We ran LAK + Boltzmann transport with a constant mean free path on HfCuSi₂ (P4/nmm) (relaxed using the r2SCAN functional) (remark: the same calculation in r2SCAN missed its lab check) and found that its apparent carrier density from the size of the mean Hall coefficient at 295 K is 1.27 ×10²² cm⁻³ and its Hall mobility at 295 K per nm of mean free path is 3.38 cm²/(V s).